Calculations on the etch step (*N)2(*NH)Si(OH) + HF(g) + H2O(g) → (*N)2(*NH)SiF + H2O(g) + H2O(g) (HF replacing OH, with H2O as the proton's relay) on β-Si3N4(0001) with a mixed termination of 6.0 OH nm⁻² and 6.0 NH nm⁻² (1.50 nm² surface cell) with r²SCAN+rVV10 (remark: one edge is a state of the slab's back; the surface is metastable, as it has a lower form) yield a vacuum-aligned HOMO level of the starting slab of -6.62 eV, an E_LUMO (slab, before reaction, vs. vacuum) of -1.99 eV, a highest occupied orbital energy ε_HOMO of the slab relative to E_vac (post-step, any volatile product removed) of -6.57 eV and an E_LUMO − E_vac of the slab (after the step, any gaseous product desorbed) of -1.94 eV.
With r²SCAN molecular dynamics, we obtain for the recoil ejection of Ti from the surface of clean TiN(100) surface after addition of 8.4 O/nm² (kick along the outward normal to Ti, 1 Ti-N and 4 Ti-O bonds to the surface, 0.25 Å below the highest atom, 0.71 nm² cell at 0 K, one trajectory at 19.31 eV recoil) an upward displacement of the Ti atom at 62.88 fs of 3.56 angstrom, an upward displacement of the Ti atom at 79.63 fs of 4.07 angstrom, an upward displacement of the Ti atom at 96.47 fs of 4.52 angstrom and an upward displacement of the Ti atom at 116.12 fs of 5.01 angstrom.
Calculations on an O atom (bonded to 3 Ga at 1.83 to 1.93 Å; 5.0 Å from the defect's centre; 5.7 Å into the β-Ga2O3 from the interface) at an O vacancy with added 2 H (charge +2; 2.4 Å into the β-Ga2O3 from the interface) in a stack of amorphous Al2O3 on β-Ga2O3(-201) with r²SCAN ΔSCF on HSE06 geometries (remark: atoms' shifts narrowly missed their lab check; one small model of the interface; the glass has partly ordered) yield a XPS binding-energy shift of O 1s from the same atom's defect-free value of 0.46 eV.
Calculations on the reaction Si2H6* → SiH3SiH2* + H* on Si-terminated tetragonal WSi2(112) precovered with 8.0 Cl per nm² (1.24 nm² cell) with RPBE//rev-vdW-DF2 (remark: the surface itself rearranges; the layer rearranges into a lower form than its reference; the layer rearranges into a higher form than its reference, and a lower one may exist; the layer has a lower arrangement that the search missed; the saddle has no imaginary mode on a rigid slab; may include a further rebuilding of the surface) yield a reverse reaction barrier with respect to separately adsorbed products of 0.10 eV.
Calculations on the reaction Si-H* + SiCl4 → Si-SiCl3* + HCl (ligand exchange on a hydrogen-ended surface) on Si0.5Ge0.5(100)-(2×1), with one H on each dimer atom (1.22 nm² cell) with transition-state theory on ωB97M-V//r²SCAN+rVV10 with a CCSD(T) cluster correction (remark: not checked against measurements; one random arrangement of the alloy) yield a base-10 logarithm of the rate constant (s⁻¹) at 300 °C, with the adsorbed state as the initial state of -5.9 and a base-10 logarithm of the rate constant (s⁻¹) at 400 °C, with the adsorbed state as the initial state of -3.1.
Calculations on W on Si's site in diamond cubic Si [Fd-3m] (charge -1, spin 1/2, about D2d symmetry, nucleus: Si with 4 Si at 2.35 to 2.36 Å, 3.87 Å from the atom with the most spin, mean of 4 alike) with PBEsol on HSE06 geometries yield a Voronoi spin population of the atom of 0.022 electrons.
With HSE06 on r²SCAN geometries, we obtain for an O atom (bonded to 3 In; to 4 In without the defect; 1.91 Å from the defect) at interstitial H (charge -1; as a hydroxyl; nearest metals In at 2.4 Å, Ga at 2.5 Å, In at 2.8 Å, In at 2.8 Å and In at 3.2 Å) in amorphous InGaZnO_x (In/Ga/Zn molar ratio 2/1/1) (remark: such values missed their lab check; a learned potential made the glass; it may ionize in a larger cell; metals trap two of the electrons, and in HSE06 such forms are almost never as stable as charge +1; includes a lasting rearrangement of the glass) a ¹⁷O NMR quadrupolar coupling parameter C_Q of 2.25 MHz.
Calculations on BH2 adsorbed on Ir(211) precovered with hexafluoroacetylacetonate at 1.6 per nm² (1.82 nm² cell, hfac: hexafluoroacetylacetonate) with rev-vdW-DF2 (remark: an adsorbed state may be short-lived) yield a Bader net charge Q_ads of 0.20 e, an adsorption-induced work function shift Δφ of -0.04 eV and a highest harmonic wavenumber of the adsorbate of 1769 cm^-1.
With rev-vdW-DF2, we obtain for the reaction [CH3][N]1[SiH]2[N]([CH3])[C]12[CH3]* → cyclo[C(CH3)N(CH3)SiHN(CH3)]* on Ni/Si-terminated NiSi(010) (axes b < a < c) (remark: this method missed its lab check; it probably has a faster way to split; an earlier saddle may be higher; further bonds break past the saddle; the top lies below the separated reactants or products) an ETS − E(gas-phase reactant) of -3.28 eV.
Calculations on interstitial H near the interface of Al2SiO5 on GaN(0001) (1.8 Å into the GaN from interface 1, the Ga face, (0001), of GaN against Al2SiO5, bonded to 1 N at charge +1, bonded to 1 Ga at charge -1) with hybrid DFT (HSE06) (remark: one site in one model; one charge is only metastable; the H stays a proton, with its electrons on the stack's own atoms; this method missed its lab check; includes rebonding) yield a trap energy ET − Ev in GaN band-edge reference, vertical transition 0 → +1 of 2.07 eV, a relaxation energy after the vertical transition from charge 0 to +1 of 1.24 eV and a configuration coordinate displacement ΔQ for the +1/0 transition of 11.5 amu^½ Å.
Calculations on polar orthorhombic Hf0.75Zr0.25O2 (space group 29) with cation-site Al at 6.25% and compensating O vacancies on 1.56% of the O sublattice (zero stress, single Hf23Zr7Al2O63 SQS, homogeneous polarization switching via the tetragonal phase) with DFT (LDA) (remark: the same calculation in r2SCAN+rVV10 missed its lab check; the tetragonal structure is distorted; real films switch at far lower fields) yield an intrinsic coercive field for forward switching, from the steepest slope of the energy path of 11.0 MV/cm and a theoretical intrinsic coercivity from the steepest slope of the polarization-reversal path, backward of 7.7 MV/cm.
Calculations on K on Ga's site in wurtzite GaN [P63mc] (charge +1, spin 3/2, about Cs symmetry, nucleus: K with 5 N at 2.36 to 3.20 Å, part of the defect, 2.36 Å from the atom with the most spin) with PBEsol on HSE06 geometries (remark: a state with opposed spins is lower; the ground state is unsure; the isotropic part lacks core polarization) yield an isotropic hyperfine constant a_iso of potassium-39 of 0.05 MHz and an anisotropic ³⁹K hyperfine constant b (A∥ = a + 2b) of -0.94 MHz.
With detailed balance with unit sticking on rev-vdW-DF2, we obtain for SiF3I adsorbed on Si-terminated Mo5Si3(110) (remark: this method missed its lab check on binding energies) a log10 k_des(200 °C) in s⁻¹ of 12.7, a log10 k_des(300 °C) in s⁻¹ of 13.2 and a log10 k_des(400 °C) in s⁻¹ of 13.5.
Calculations on a Zn atom (bonded to 4 O; 3.47 Å from the defect) at an O vacancy holding one H (charge -1; as H on metal; the missing O was bonded to 3 Ga; nearest metals Ga at 1.2 Å, Ga at 1.8 Å, Ga at 2.8 Å, Ga at 2.9 Å and Zn at 3.5 Å) in amorphous Ga-Zn oxide (Ga:Zn = 2:1) with HSE06 on r²SCAN geometries (remark: such values missed their lab check; a learned potential made the glass; metals trap two of the electrons) yield a nuclear quadrupole coupling constant C_Q of ⁶⁷Zn of 25.3 MHz.
With a mean-field microkinetic model on r²SCAN+rVV10//rev-vdW-DF2 (worse than guessing on published processes), we obtain for thermal ALD of NiAl on Al-terminated NiAl(100) from Ni(iPr-dad)2, then Al(CH3)3, then H2 (doses: 10 Pa for 2 s then 100 Pa for 10 s then 100 Pa for 10 s, with 5 s purges, iPr-dad: 1,4-diisopropyl-1,4-diazabutadiene) (remark: this model missed its lab check; the model has no sink for the precursor's carbon, so any that stays limits growth; no growth of NiAl, with solid AlN favoured; that may be false, as this functional puts deposition too far uphill; the co-reactant alone keeps depositing its own metal) a net Al growth per cycle at 300 °C of 0.75 atoms/nm² and a net Ni growth per cycle at 300 °C of 0.00 atoms/nm².
With ωB97M-V/SMD//B3LYP-D4, we obtain for the aqueous cleavage of the Si-Si bond of SiF3-SiH2BH3⁻ (a cluster model of boron-doped silicon) by F⁻ (explicit solvation by 3 further H2O, 1 mol dm⁻³ etchant, by an associative mechanism) (remark: this method missed its lab check; no saddle was found, so a constrained structure stands in for it; continuum solvation is poor at so high a charge) an electronic energy of the first transition state (Si-F bond formation) relative to the separated reactants of -22.3 kJ mol⁻¹.
With LAK on r²SCAN geometries, we obtain for an O atom (bonded to 1 Ga and 2 Zn; 3.31 Å from the defect) at an O vacancy (charge +2; the missing O was bonded to 2 Ga and 1 Zn; nearest metals Zn at 2.6 Å, Ga at 2.9 Å, Ga at 3.0 Å, Zn at 3.1 Å and Zn at 3.2 Å) in amorphous In-Ga-Zn oxide (In:Ga:Zn = 1:1:2) (remark: such values missed their lab check; a learned potential made the glass; includes a lasting rearrangement of the glass) a ¹⁷O NMR quadrupolar coupling parameter C_Q of 3.90 MHz.
With hybrid DFT (HSE06), we obtain for a substitutional W impurity at the Hf site neighboring a substitutional Ca impurity at the Hf site (W(Hf)–Ca(Hf)) in monoclinic hafnium(IV) oxide (charge -2, spin 1, about C1 symmetry, nucleus: Ca with 7 O at 2.20 to 2.42 Å, part of the defect, 3.29 Å from the atom with the most spin) (remark: the isotropic part lacks core polarization) a ⁴³Ca Fermi-contact hyperfine constant of -0.76 MHz and an anisotropic ⁴³Ca hyperfine constant b (A∥ = a + 2b) of -0.16 MHz.
With DFT (r2SCAN), we obtain for a substitutional Ta impurity at the Al site (Ta(Al)) in α-aluminum(III) oxide [R-3c, #167] (total spin moment of 0 μB in the +2 charge state and 1 μB in the +1 charge state) (remark: such values missed their lab check) a reorganisation energy λ for q = +2, starting at the q = +1 equilibrium geometry of 1.19 eV, a Huang–Rhys factor in charge state +2, starting from the geometry of charge state +1 of 15, a ħω_eff, charge state q = +2, along the +2/+1 configuration coordinate of 68 meV, a reorganisation energy λ for q = +1, starting at the q = +2 equilibrium geometry of 1.20 eV, a Huang–Rhys factor in charge state +1, starting from the geometry of charge state +2 of 16 and a ħω_eff, charge state q = +1, along the +2/+1 configuration coordinate of 67 meV.
With DFT (r2SCAN), we obtain for polar orthorhombic ZrO2 (space group 29) with cation-site La at 12.5% and compensating O vacancies on 3.12% of the O sublattice (epitaxially strained to the (001) plane of the polar phase at +2% biaxial strain, in its own lowest-energy orientation, single Zr28La4O62 SQS) (remark: not checked against measurements; the best-oriented polar phase is strongly distorted) a pseudocubic lattice parameter, shortest axis of 5.106 angstrom, a bpc (apc ≤ bpc ≤ cpc) of 5.253 angstrom and a longest pseudocubic lattice constant of 5.401 angstrom.
Calculations on Y2O3 (yttrium sesquioxide) [Ia-3, #206] (bixbyite structure, uniaxial tension along [110], other stresses relaxed) with DFT-PBEsol (remark: not checked against measurements) yield an engineering tensile strain at peak stress of 17.5 %.
Calculations on the gas-phase oxidative addition of HBr to Pt(CH2CHCH2)2 to form PtH(CH2CHCH2)2Br with ωB97X-D3(BJ) (remark: the path may end in a higher isomer of the product) yield a Br···H separation in the product after cleavage of this bond of 4.12 angstrom, a Mayer bond index for the cleaved Br-H bond in the product of 0.11, a length of the new platinum–bromine bond in the reaction product of 2.57 angstrom, a Mayer's bond order for the new platinum-bromine bond in the reaction product of 0.60, a length of the new platinum–hydrogen bond in the reaction product of 1.55 angstrom and a Mayer's bond order for the new platinum-hydrogen bond in the reaction product of 0.84.
Calculations on a substitutional Ga impurity at the Si site neighboring a substitutional Cl impurity at the C site (Ga(Si)–Cl(C)) in 4H-carborundum (4H polytype, charge -1, spin 1/2, on the hexagonal site of C and the hexagonal site of Si, about C1 symmetry, nucleus: Si with 3 C at 1.83 to 1.84 Å, 1 Cl at 2.45 Å and 3 Si at 2.63 to 2.64 Å, with the most spin) with DD-PBE0 on HSE06 geometries (remark: the isotropic part lacks core polarization) yield an isotropic part of the ²⁹Si hyperfine tensor of -96.7 MHz and an A_dip(²⁹Si) (A∥ = A_iso + 2A_dip) of -41.2 MHz.
With HSE06 on r²SCAN geometries, we obtain for an O atom (bonded to 1 In and 2 Ga; to 1 In, 2 Ga and 1 Zn without the defect; 3.01 Å from the defect) at interstitial H (charge +1; as a hydroxyl; nearest metals Ga at 2.4 Å, Ga at 2.6 Å, In at 2.7 Å, Ga at 2.8 Å and Ga at 3.0 Å) in amorphous InGaZnO_x (In/Ga/Zn molar ratio 2/3/1) (remark: such values missed their lab check; a learned potential made the glass) a ¹⁷O NMR quadrupolar coupling parameter C_Q of 5.44 MHz.